Calculated properties

formula	symmetry	system	method	remark	magnetic moment [μB/atom]
PtCo$_3$Si$_2$	Pmc2$_1$	-	DFT (r2SCAN)	-	0.3
Zn$_2$Cr$_3$AlSe$_8$	R$\bar{3}$m	-	DFT (PBEsol)	-	0.6
(001)-oriented Ru$_2$CoAl$_2$ surface	I4/mmm	film thickness 7.0 Å	DFT-LDA	-	0.5
Cr$_2$TeO$_6$	-	slab cut parallel to the (001) plane, thickness ≈ 9 Å, S substituted for the outermost O	PBEsol+SOC	-	0.4
Fe3As	P63/mmc	(0001) surface, 6.3 Å film	LDA+SOC	-	1.7
LaNiO$_6$I	P312	-	hybrid DFT (HSE06)	-	0.2
(11$\bar{2}$0)-oriented wurtzite MnTe surface	-	film thickness 6.6 Å	DFT (r2SCAN)	not the ground state	2.5
RuCoNi$_2$	P$\bar{6}$m2	-	WC	-	0.7
Sc2MnNiO6	P21/c	(010) surface, 10.7 Å film	HISS	not the ground state	0.5
(11$\bar{2}$0)-oriented IrRh$_2$CoAl$_4$ surface	R$\bar{3}$m	film thickness 4.2 Å	DFT (PBEsol)	-	0.1
(10$\bar{1}$0)-oriented MoCo$_5$ surface	P$\bar{6}$2m	film thickness 3.8 Å	DFT (PBEsol)	-	1.1
Cs$_2$CuMnI$_5$Cl	Fmm2	-	DFT (PBEsol)	-	0.4